Calculations on aqueous cleavage of the Ge-O bond in Ge(GeH3)(OH)2-OGeH3 (cluster model of germanium's native oxide) by HF (plus 3 explicit H2O, etchant conc. 1 M, proceeding associatively) with ωB97M-V/SMD//B3LYP-D4 (remark: this method missed its lab check) yield a ΔE_el(separated reactants → reactant complex) of -41.9 kJ mol⁻¹, an E_el(TS1, Ge-F formation) − E_el(separated reactants) of -4.6 kJ mol⁻¹, an electronic energy of INT1 (adduct) relative to the isolated reactants of -52.4 kJ mol⁻¹, a relative electronic energy of TS2 (2 H transfers, separated reactants as zero) of -13.1 kJ mol⁻¹, a relative electronic energy of the second intermediate (adduct, separated reactants set to zero) of -21.1 kJ mol⁻¹ and a ΔE(TS3, H transfer) relative to isolated reactants of -18.1 kJ mol⁻¹.

With ωB97M-V/SMD//B3LYP-D4, we obtain for the Si-C bond-breaking step in the wet etch of Si(OSiH3)2(OH)-CH3 (cluster model of an organosilicate low-k dielectric) by aqueous OH⁻ with N(CH3)4⁺ (3 additional explicit water molecules, 1 M preassociated etchant, associative pathway) (remark: this method missed its lab check) a ΔE_el(separated reactants → reactant complex) of -88.1 kJ mol⁻¹, an E_el(TS1, Si-O formation) − E_el(separated reactants) of -26.1 kJ mol⁻¹, a ΔE_el(separated reactants → intermediate adduct) of -58.2 kJ mol⁻¹, a ΔE(TS2, Si–C cleavage + H transfer) vs. separated reactants of 51.2 kJ mol⁻¹ and an electronic energy of the post-reactive complex measured from the reactants at infinite separation of -170.9 kJ mol⁻¹.

Calculations on the Si–N bond-breaking reaction between HF and SiF2-NH in the Si3N4 model ring SiF2NH(SiH2NH)3 under aqueous conditions (plus 3 explicit H2O, etchant conc. 1 M, proceeding associatively) with ωB97M-V/SMD//B3LYP-D4 (remark: this method missed its lab check) yield a ΔE_el(separated reactants → reactant complex) of -30.2 kJ mol⁻¹, a ΔE_elec of TS1 (Si–F formation, H transfer) vs. separated reactants of -18.7 kJ mol⁻¹, an electronic energy of INT1 (adduct) relative to the isolated reactants of -77.8 kJ mol⁻¹, an electronic energy change from the isolated reactants to transition state 2 (hydrogen transfer) of -55.4 kJ mol⁻¹, a relative electronic energy of the second intermediate (adduct, separated reactants set to zero) of -81.7 kJ mol⁻¹ and an electronic energy of the third transition state (formation of the Si–O bond) with respect to the isolated reactants of -56.6 kJ mol⁻¹.

Calculations on the aqueous cleavage of the Si-C bond of SiF3-CH2SiH3 (a cluster model of SiC or SiCO) by water (helped by ethylenediamine) (3 further explicit waters, etchant at 1 mol/L, associative path) with ωB97M-V/SMD//B3LYP-D4 (remark: this method missed its lab check) yield a ΔE_el(separated reactants → reactant complex) of -26.4 kJ mol⁻¹, a ΔE_elec of TS1 (Si–O formation, H transfer) vs. separated reactants of -21.2 kJ mol⁻¹, an electronic energy of INT1 (adduct) relative to the isolated reactants of -100.2 kJ mol⁻¹, a relative electronic energy of TS2 (Si-O forming and H transfer) vs. separated reactants of -57.5 kJ mol⁻¹, a relative electronic energy of the second intermediate (adduct, separated reactants set to zero) of -81.0 kJ mol⁻¹ and an E_el(TS3, Si–C breaking and H transfer) − E_el(separated reactants) of 36.3 kJ mol⁻¹.

With ωB97M-V/SMD//B3LYP-D4, we obtain for Si–Ge bond scission in Si(GeH3)2(OH)-GeH3, a molecular model of SiGe, via acidic hydrolysis with H3O⁺ in water (with 3 extra water molecules treated explicitly, 1 mol L⁻¹ etchant, direct pathway involving no adduct) (remark: this method missed its lab check; probably too high, as the hydronium must stay beside the bond) a ΔE_el(separated reactants → reactant complex) of -39.0 kJ mol⁻¹, an electronic energy of the first transition state relative to the separated reactants (Si-O forms, Si-Ge breaks and H transfer) of 67.4 kJ/mol, a ΔE_el(INT, bond cleaved, new group on the central atom) vs. separated reactants of 64.0 kJ mol⁻¹, a relative electronic energy of TS2 (3 H transfers, separated reactants as zero) of 69.2 kJ mol⁻¹ and an electronic energy of the post-reactive complex measured from the reactants at infinite separation of -92.0 kJ mol⁻¹.

Calculations on Ge–Ge scission by F⁻ in aqueous media (germanium modeled as the GeH2(GeH3)–GeH3 cluster) (with 6 extra water molecules treated explicitly, 1 mol L⁻¹ etchant, direct pathway involving no adduct) with ωB97M-V/SMD//B3LYP-D4 (remark: this method missed its lab check) yield a ΔE_el(separated reactants → reactant complex) of -30.2 kJ mol⁻¹, an electronic energy of the first intermediate relative to the separated reactants (with the bond broken and a new group on the center) of 78.5 kJ/mol, an INT2 electronic energy relative to infinitely separated reactants (bond broken, new substituent on the central atom) of 79.6 kJ mol⁻¹, a ΔE(TS3, H transfer) relative to isolated reactants of 108.9 kJ mol⁻¹ and an electronic energy of the post-reactive complex measured from the reactants at infinite separation of 11.3 kJ mol⁻¹.

With ωB97M-V/SMD//B3LYP-D4, we obtain for H3PO4-mediated Ge–Si bond hydrolysis in Ge(SiH3)3–SiH3 (SiGe cluster model) in water (with 3 extra water molecules treated explicitly, 1 mol L⁻¹ etchant, direct pathway involving no adduct) (remark: this method missed its lab check) a ΔE_el(separated reactants → reactant complex) of -28.3 kJ mol⁻¹, a relative electronic energy of the saddle point, Ge-O formation, Ge-Si rupture and single H transfer, referenced to the infinitely separated reactants of 154.1 kJ mol⁻¹ and an electronic energy of the post-reactive complex measured from the reactants at infinite separation of -1.8 kJ mol⁻¹.

Calculations on the aqueous oxidation of the Ge-Ge bond of Ge(OGeH3)(GeH3)2-GeH3 (a cluster model of germanium under its native oxide) by H2O2 (oxidation by a one-step mechanism, 1 mol dm⁻³ etchant, 3 explicit water molecules added) with ωB97M-V/SMD//B3LYP-D4 (remark: this method missed its lab check) yield a ΔE_el(separated reactants → reactant complex) of -46.8 kJ mol⁻¹, an electronic energy of the transition state relative to the separated reactants (2 Ge-O bonds form, Ge-Ge breaks and O-O breaks) of 93.2 kJ/mol and an electronic energy of the post-reactive complex measured from the reactants at infinite separation of -416.2 kJ mol⁻¹.